Computed values

Within HSE06-D3(BJ)//r2SCAN+rVV10, the ligand transfer F* + Ga(CH3)3 → CH3* + GaF(CH3)2, which hands CH3 to a top Zr atom (originally bonded to 6 F) on beta-ZrF4 (-111) (1.80 nm² supercell) (remark: not checked against measurements) is found to have an adsorption energy before reaction (negative if bound) of -0.65 eV, a reaction energy (from the separated reactants to the separated products) of 1.10 eV, a reaction energy (from the separated reactants to the adsorbed products, before desorption) of -0.52 eV and a desorption energy of the gaseous product of 1.61 eV.

Within LAK on r2SCAN geometries, an O atom (bonded to 3 Ga; 2.87 Å from the defect) at an O vacancy (charge +2; the missing O was bonded to 3 Ga; nearest metals Ga at 1.7 Å, Ga at 2.1 Å, Ga at 2.8 Å, Ga at 3.1 Å and Ga at 3.6 Å) in amorphous Ga2O3 (remark: such values missed their lab check; a learned potential made the glass; includes a lasting rearrangement of the glass) is found to have a quadrupole coupling C_Q of ¹⁷O of 5.01 MHz.